Computed values

* monoclinic ZrO2 [P21/c], C on O's site next to N on O's site, charge 0, spin 1/2, on the O site with 4 Zr at a mean 2.21 Å and the O site with 3 Zr at a mean 2.09 Å, about C1 symmetry, nucleus: Zr with 6 O at 2.08 to 2.21 Å and 1 C at 2.46 Å, 3.04 Å from the atom with the most spin: PBEsol on HSE06 geometries (remark: this charge is never the stable one) quadrupolar coupling constant of ⁹¹Zr -25.9 MHz, N↑ − N↓ in the atom's Voronoi cell 0.070 electrons
* ordered Hf0.5Zr0.5O2 [#7], Al_{Hf}–W_{Hf} complex, polar orthorhombic phase, Hf and Zr in alternate (001) planes, charge -1, spin 1, about C1 symmetry, nucleus: Zr with 7 O at 2.02 to 2.34 Å, 3.41 Å from the atom with the most spin: DD-PBE0 on HSE06 geometries (remark: not checked against measurements) quadrupolar coupling constant of ⁹¹Zr -28.9 MHz
* zircon (ZrSiO4), Vac_{O}–H_{i} complex, charge -2, spin 1/2, about C1 symmetry, nucleus: Zr with 1 H at 2.02 Å and 7 O at 2.11 to 2.33 Å, 3.15 Å from the atom with the most spin: DD-PBE0 on HSE06 geometries (remark: not checked against measurements) quadrupolar coupling constant of ⁹¹Zr 22.5 MHz